DFT results

| Crystal | Space group | Case | Method | Remark | Result | experimental value |
|---|---|---|---|---|---|---|
| InAgOTe | P3m1, #156 | - | GGA-PBE | - | E_f -0.41 eV/atom | - |
| MoTa5C3N3 | P3m1, #156 | [11-20] axis strained uniaxially by +2% | GGA-PBEsol | - | cell volume per atom 10.6 A^3/atom | - |
| PbGe7 | P3m1, #156 | - | LAK | - | cell volume per atom 26.7 A^3/atom | - |
| Hf2Ti2AlN3 | P-3m1 | +1.5% biaxial strain in the (0001) plane | WC | - | DOS within ~0.4 eV of EF 0.307 states/eV per atom | - |
| 4H-Ge | - | under biaxial strain of +2% in the (0001) plane, other dimensions fixed | r²SCAN | - | softest optical mode frequency at q = 0 (negative if unstable) 51.41 cm-1 | - |
| Sr2Ni3F10 | C2/m | - | PBE+U | - | magnetic moment 0.00 μB/atom | - |
| GeSiO4 | Cmmm, #65 | +3% [010]/[100] shear strain | GGA-PBEsol | - | calculated minimum direct band gap 2.688 eV | - |
| CdMgSe2 | P63mc, #186 | fixed MgZnSe2 cell | RPBE+D3 | - | calculated minimum direct band gap 1.752 eV | - |
| Bi2Li5Na | P3m1, #156 | - | PET-OMat-S+D3(BJ) (machine-learned potential) | without LO-TO splitting | highest optical phonon frequency at Γ 383 cm-1 | - |
| GaSc2N3 | P-3m1, #164 | - | GGA-PBEsol | - | cell volume per atom 10.6 A^3/atom | - |
| Hg5Zn3SSe7 | R3m | - | Stillinger-Weber (force field) | - | softest optical mode frequency at q = 0 (negative if unstable) 18.33 cm-1 | - |
| Cs2SiP2 | Ibam, #72 | under uniaxial strain of -1.5% in the [010] direction, other dimensions fixed | HSE06@PBE | - | calculated minimum direct band gap 2.316 eV | - |
| GeS | - | 2D form | r²SCAN | - | ionization potential (IP) 5.35 eV | - |
| CrAg4O4 | Cmcm, #63 | - | r²SCAN | - | magnetic moment 0.18 μB/atom | - |
| 2H-SiGe | - | under uniaxial strain of +2.4% in the [11-20] direction, other dimensions fixed | GGA-PBEsol | - | strain energy Es 5.938 meV/atom; σ_uniaxial (tensile > 0) 3.768 GPa | - |
| FeAs | P63/mmc | started as P63/mmc | WC | doubtful: it includes the strain energy of another functional's geometry | E_f -0.15 eV/atom | FeAs (westerveldite, Pnma): formation enthalpy = -43.51 kJ/mol, or -0.2255 eV/atom (298.15 K) |
| PtSnSe4 | P-3m1, #164 | - | DFT-LDA | doubtful: the average over energy may be far from the value at the Fermi level itself, and can even change the other way | DOS within ~0.2 eV of EF 0.195 states/eV per atom | - |
| SnC | P63mc, #186 | under biaxial strain of +3% in the (0001) plane, other dimensions fixed | DFT-LDA | - | me* 0.07 m_e | - |
| Al3PAs2 | P3m1, #156 | - | PET-OMAD-S (machine-learned potential) | - | softest optical mode frequency at q = 0 (negative if unstable) 45.33 cm-1 | - |
| HgCdSnSe3 | P3m1, #156 | - | DFT-LDA | doubtful: the gap is so narrow that the bands may be inverted | harmonic average of the effective mass of holes over crystal directions 0.497 m_e | - |
| Sc4Y3N7 | C2/m | - | r²SCAN | - | E_f -2.04 eV/atom | - |
| AuZr3 | Pm-3n, #223 | fixed Ta3Au cell | r²SCAN | - | DOS within ~0.2 eV of EF 0.799 states/eV per atom | - |
| AlGaN2 | P3m1, #156 | +1.5% equibiaxial strain in (0001) | PET-OMat-S (machine-learned potential) | - | cell volume per atom 11.4 A^3/atom | - |
| MgO | F-43m, #216 | - | GGA-PBE | - | compression modulus 115 GPa | MgO (periclase, Fm-3m): bulk modulus = 163 GPa |